{"formula": "(2×2)-O/Ru(0001) (0.25 ML, hcp hollow)", "case": "Hf atom (bonded to 4 Cl, and to O of the surface) of intact adsorbed HfCl4, coverage = 0.99/nm2", "xc": "RPBE ΔSCF on r2SCAN+rVV10 geometries", "remark": "not checked against measurements; less sure for a transition metal in a compound", "XPS chemical shift of Hf 4f7/2 vs. Hf bonded to 4 Cl in HfCl4(g) (adsorbate-free surface work function added) [eV]": -2.85}
{"formula": "tetragonal (P4mm) PbTiO3(001) sandwiched between SrO-terminated SrRuO3(001) electrodes under short-circuit conditions", "case": "17 cation planes thick, ending in TiO2, at -1% biaxial strain, cubic perovskite SrRuO3 strained to fit the film, abrupt single-domain model, at the interface that the polarization points toward", "xc": "r2SCAN+rVV10", "remark": "not checked against measurements", "areal density of Ti(film)–O(electrode) contacts [per nm²]": 6.8, "min. contact length (film Ti to electrode O) [Å]": 1.82, "average contact length d_avg from titanium in the film to oxygen in the electrode [Å]": 1.82, "areal density of O(film)–Sr(electrode) contacts [per nm²]": 27.1, "min. contact length (film O to electrode Sr) [Å]": 2.94, "average contact length d_avg from oxygen in the film to strontium in the electrode [Å]": 2.94}
{"formula": "tetragonal (P42/nmc) HfO2:In with In at a cation-site fraction of 6.25% and compensating V_O at an O-site fraction of 1.56%", "case": "epitaxially strained to the (111) plane of the polar phase at -2% biaxial strain, in its own lowest-energy orientation, single Hf30In2O63 SQS", "xc": "GGA-PBEsol", "remark": "the same calculation in r2SCAN+rVV10 missed its lab check; the tetragonal cell is distorted, and is tetragonal only on average", "tr(ε^S)/3 (static, relative)": 22.6, "static permittivity normal to the film at fixed strain, with its fourfold axis at about 55° to the film's normal": 18.0, "smallest principal component of the clamped static dielectric tensor": 16.7, "intermediate principal static dielectric constant at constant strain": 20.1, "ε_max^S (static, largest principal value)": 31.0}
{"formula": "rock salt magnesium oxide", "case": "P(O), charge +1, spin 1, about D3d symmetry, nucleus: O with 6 Mg at 2.09 to 2.12 Å, 3.04 Å from the atom with the most spin, mean of 6 alike", "xc": "HSE06 hybrid DFT", "smallest-magnitude principal value of the ¹⁷O hyperfine tensor [MHz]": 0.00, "principal component of A(¹⁷O) with the second-largest magnitude [MHz]": 0.14, "oxygen-17 hyperfine interaction tensor eigenvalue farthest from zero [MHz]": -4.60, "core-polarisation term of the isotropic ¹⁷O HFCC [MHz]": 1.11}